{"compound": "amorphous In-Ga-Zn oxide (In:Ga:Zn = 2:1:3)", "system": "O atom (neighbours Zn at 1.90 Å (which has 4 O), Zn at 1.99 Å (5 O), In at 2.18 Å (5 O), Ga at 2.19 Å (5 O)), defect-free, quenched sample 2, 1 eV broadening, energy scale calibrated to ZnO's measured peak", "method": "r2SCAN with half a core hole", "remark": "such values missed their lab check; a learned potential made the glass", "leading-edge position of the O K-edge XAS at σ_abs = 0.25 Mb [eV]": 531.82, "normalized first moment of the O K-edge XAS spectrum over 528–548 eV [eV]": 538.89, "location of the 1st of 2 maxima in the O K-edge absorption cross-section [eV]": 533.8, "energy of the 2nd of 2 maxima in the oxygen K-edge X-ray absorption spectrum [eV]": 539.7}
{"compound": "a-In–Ga–Zn–O with cation ratio In:Ga:Zn = 3:2:1", "system": "O atom (neighbours In at 2.03 Å (which has 7 O), In at 2.07 Å (6 O), In at 2.07 Å (6 O)), defect-free, melt-quenched sample 4, broadened by 1 eV, energy scale aligned to the experimental peak of ZnO", "method": "r2SCAN with a full core hole", "remark": "such values missed their lab check; a learned potential made the glass", "leading-edge position of the O K-edge XAS at σ_abs = 0.25 Mb [eV]": 531.34, "normalized first moment of the O K-edge XAS spectrum over 528–548 eV [eV]": 538.47, "location of the 1st of 3 maxima in the O K-edge absorption cross-section [eV]": 532.9, "energy of the 2nd of 3 maxima in the oxygen K-edge X-ray absorption spectrum [eV]": 539.3, "energy of the 3rd of 3 absorption maxima at the oxygen K edge [eV]": 544.5}
{"compound": "amorphous Ga-Zn-O with Ga:Zn = 5:1", "system": "O atom (neighbours Ga at 1.85 Å (which has 4 O), Ga at 1.91 Å (5 O), Ga at 2.00 Å (5 O)), defect-free, melt-quenched sample 4, broadened by 1 eV, energy scale aligned to the experimental peak of ZnO", "method": "r2SCAN with a full core hole", "remark": "such values missed their lab check; a learned potential made the glass", "leading-edge position of the O K-edge XAS at σ_abs = 0.25 Mb [eV]": 532.95, "normalized first moment of the O K-edge XAS spectrum over 528–548 eV [eV]": 538.76, "location of the 1st of 3 maxima in the O K-edge absorption cross-section [eV]": 534.8, "energy of the 2nd of 3 maxima in the oxygen K-edge X-ray absorption spectrum [eV]": 538.8, "energy of the 3rd of 3 absorption maxima at the oxygen K edge [eV]": 541.4}
{"compound": "amorphous In-Zn-O with In:Zn = 1:2", "system": "O atom (neighbours Zn at 2.00 Å (which has 4 O), Zn at 2.05 Å (4 O), In at 2.20 Å (6 O), In at 2.22 Å (5 O)), defect-free, melt-quenched sample 7, broadened by 1 eV, energy scale aligned to the experimental peak of ZnO", "method": "r2SCAN with a full core hole", "remark": "such values missed their lab check; a learned potential made the glass", "leading-edge position of the O K-edge XAS at σ_abs = 0.25 Mb [eV]": 531.57, "normalized first moment of the O K-edge XAS spectrum over 528–548 eV [eV]": 538.43, "location of the 1st of 3 maxima in the O K-edge absorption cross-section [eV]": 534.4, "energy of the 2nd of 3 maxima in the oxygen K-edge X-ray absorption spectrum [eV]": 538.2, "energy of the 3rd of 3 absorption maxima at the oxygen K edge [eV]": 541.1}